{"formula": "non-crystalline InGaZnO₄ formed by cooling at 3 kelvin per picosecond", "case": "O atom (bonded to 4 Zn; 2.91 Å from the defect) at an O vacancy (charge +2; the missing O was bonded to 2 In, 1 Ga and 1 Zn; nearest metals Zn at 2.0 Å, In at 2.4 Å, Ga at 2.6 Å, In at 2.8 Å and Zn at 3.2 Å)", "xc": "r2SCAN", "remark": "such values missed their lab check; a learned potential made the glass", "¹⁷O quadrupolar coupling constant C_Q [MHz]": 1.54, "η (EFG)": 0.62}